| crystal | space group | case | theory | remark | ΔE_sub [eV] |
|---|---|---|---|---|---|
| Zn-Al compound ZnAl3 | No. 12 | Cd-on-Zn substitution (CdZn), 1-in-9 replacement | DFT (LDA) | doubtful: it includes the strain energy of another functional's geometry | 0.4 |
| Heusler MnCo2Sn | - | Cu-on-Co substitution (CuCo), 1-in-16 replacement | DFT-PBEsol | - | 0.7 |
| Ca-Au-Cd compound CaAu4Cd2 | No. 139 | Pd-on-Au substitution (PdAu), 1-in-16 replacement | PET-OMat-S (machine-learned potential) | - | -0.1 |
| Ta3B2 | P4/mbm | F substituting for B, 1 in 12 | PET-MAD-S 1.6 (machine-learned potential) | - | 0.6 |
| Zn-Al compound Zn3Al | No. 139 | Ge-on-Al substitution (GeAl), 1-in-8 replacement | r2SCAN+D3(BJ) | - | 0.5 |
| A15 Cr3Si | - | Na-on-Cr substitution (NaCr), 1-in-24 replacement | SevenNet-l3i5 (machine-learned potential) | - | 3.7 |
| Hf-Nb-Mn compound HfNbMn2 | No. 123 | W-on-Nb substitution (WNb), 1-in-8 replacement | DFT (LDA) | doubtful: it includes the strain energy of another functional's geometry | 0.0 |
| ScNi2Ge2 | I4/mmm | Hf substituting for Sc, 1 in 5 | DFT-r2SCAN | - | 0.6 |
| Fe5Ge3 (iron germanide) | No. 193 | Co-on-Fe substitution (CoFe) (8-fold site), 1-in-20 replacement | r2SCAN+rVV10 | doubtful: it includes the strain energy of another functional's geometry | -0.1 |
| famatinite Cu3SbS4 | No. 121 | Ru-on-Sb substitution (RuSb), 1-in-4 replacement | DFT-r2SCAN | - | -0.2 |
| ordered PbSe0.375Te0.625 | No. 10 | Bi-on-Te substitution (BiTe) (site 1 of 3), 1-in-10 replacement | r2SCAN+rVV10 | doubtful: it includes the strain energy of another functional's geometry | 1.7 |
| WCrO4 | Cmmm | Sb substituting for W, 1 in 4 | DFT-HSE06 | not the ground state; doubtful: the cells may be in different spin or electronic states, so their differences needn't come from the stated change | 1.5 |
| Ca2TaPt3Ge4 (calcium tantalum platinum germanide) | No. 21 | Sb-on-Ge substitution (SbGe) (site 3 of 3), 1-in-12 replacement | vdW-DF3-opt2 | - | 0.4 |
| GeSiCSn | No. 24 | B-on-C substitution (BC), 1-in-8 replacement | DFT-r2SCAN | doubtful | -0.2 |
| AuAg2Sn | I-4m2 | In substituting for Ag (site 1 of 2), 1 in 16 | DFT-r2SCAN | doubtful | 0.6 |
| 1T-TiSe2 | P-3m1 | Si substituting for Ti, 1 in 9 | rVV10 | - | 3.0 |
| Nb-V-Al compound Nb2V3Al | No. 166 | Mo-on-vanadium substitution (Mo_V), 1-in-12 replacement | r2SCAN+SOC | doubtful: it includes the strain energy of another functional's geometry | -0.2 |
| BaLaCuS3 | Pnma | Zn substituting for Cu, 1 in 8 | PET-MAD-S 1.6+D3(BJ) (machine-learned potential) | - | -0.2 |
| ordered Hf0.6Zr0.2Ti0.2N | No. 160 | S-on-N substitution (SN) (site 2 of 5), 1-in-20 replacement | r2SCAN+rVV10+SOC | doubtful: it includes the strain energy of another functional's geometry | 3.1 |
| BaCu2In | R-3m | Sn substituting for In, 1 in 8 | r2SCAN+SOC | doubtful: it includes the strain energy of another functional's geometry | -0.4 |
| Ir-Co-Ni compound IrCo6Ni5 | No. 65 | Pd-on-Co substitution (PdCo) (next to 4 Co, 2 Ir and 6 Ni), 1-in-18 replacement | DFT (LDA) | doubtful: it includes the strain energy of another functional's geometry | 0.3 |
| IrSn2 | Fm-3m | Pt substituting for Ir, 1 in 8 | DFT (LDA) | doubtful: it includes the strain energy of another functional's geometry | -0.8 |
| zinc blende BeSe | No. 216 | Sn-on-Be substitution (SnBe), 1-in-16 replacement | DFT-PBEsol | - | 3.3 |
| Zr-Fe-Co compound Zr4FeCo | No. 97 | Mo-on-Zr substitution (MoZr), 1-in-16 replacement | SOGGA | doubtful: it includes the strain energy of another functional's geometry | 0.8 |
| CaPtAs | Pmc21 | Hf substituting for Ca (next to 4 As and 6 Pt), 1 in 8 | DFT-HSE06 | doubtful: it includes the strain energy of another functional's geometry | 1.2 |
| Ti-Fe-Pd compound Ti2FePd9 | No. 123 | Nb-on-Ti substitution (NbTi), 1-in-8 replacement | DFT-r2SCAN | - | 0.8 |
| Y4GeBi2Te | No. 10 | As-on-Te substitution (AsTe), 1-in-4 replacement | DFT-PBEsol | - | 0.1 |
| Ta-Pd compound TaPd | No. 129 | Ca-on-Ta substitution (CaTa), 1-in-16 replacement | DFT-r2SCAN | - | 1.1 |
| ScSbSe2Te | P1 | Mg substituting for Sb (next to 6 Se), 1 in 6 | BEEF-vdW | doubtful: it includes the strain energy of another functional's geometry | -1.6 |
| Pd3AgS4 (palladium silver sulfide) | No. 84 | N-on-S substitution (NS), 1-in-16 replacement | DFT-HSE06 | doubtful: it includes the strain energy of another functional's geometry | 3.7 |
| YSc2Al3N6 (yttrium scandium aluminum nitride) | No. 164 | P-on-N substitution (PN) (next to 6 Al), 1-in-24 replacement | PET-OMat-S (machine-learned potential) | doubtful: the cell isn't fully relaxed | 2.5 |
| ScPd5As | P4/mmm | Si substituting for As, 1 in 4 | optB88-vdW | doubtful: it includes the strain energy of another functional's geometry | -0.9 |